At the LDA level, VZn3 (#194) shows an electronic density of states near the Fermi level (within about 0.2 eV) of 0.695 states/eV per atom and a largest single-site spin moment (m_max) of 0.560 Bohr magnetons. According to r²SCAN, RbLi2CuSe2 (#107) has a direction-averaged hole mass mh (harmonic mean) of 0.992 m_e and a median optical transition energy E_med of 5.968 eV. At the SevenNet-l3i5 (machine-learned potential) level, ScInN2 (P-4m2) (-0.75% uniaxial strain along [001]) shows an E(ε) − E(0) of 0.184 meV per atom and a tension-positive uniaxial stress of -0.513 GPa. According to rev-vdW-DF2, zinc monoselenide (ZnSe) (#136) has an energy difference ΔE with respect to the zincblende phase of 61.55 meV per atom. According to PET-MAD-S 1.6 (machine-learned potential), W3TiRh2 (#42) has a lowest optical-branch frequency at the BZ center (negative for an imaginary mode) of 79.83 1/cm. According to SevenNet-l3i5 (machine-learned potential), Föppl-structure dilithium peroxide has a formation energy of -1.41 eV/atom. Experimentally, it has a formation enthalpy of -634.3 kJ/mol for Li2O2, or -1.644 eV/atom (298.15 K). According to r2SCAN+D3(BJ), LuScO2BrCl (#25) (remark: without LO-TO splitting) has a highest Γ-point phonon frequency of 588 1/cm. At the r²SCAN level, Rb2NaGaI4 (#10) (with the lattice vectors of K2NaGaI4) (remark: without LO-TO splitting) shows a highest Γ-point phonon frequency of 134 1/cm. At the r2SCANh level, SrScAgSe3 (#63) shows a calculated min. direct gap of 2.052 eV. According to MACE-MPA-0 (machine-learned potential), AgInSb (#69) has a formation energy of 0.04 eV/atom. According to rVV10, As4Se4Br3Cl (#8) (with the lattice vectors of Sb4Se4Br3Cl) (remark: without LO-TO splitting) has a highest Γ-point phonon frequency of 241 1/cm. According to PBEsol, tetragonal SrCuO2 has a ρph(300 K) in the ab plane of 6.612 μΩ-cm, a ρph(300 K) along c of 719.3 μΩ-cm, a λep of 0.140 and an average distance an electron travels between collisions at 300 K of 22.04 nm.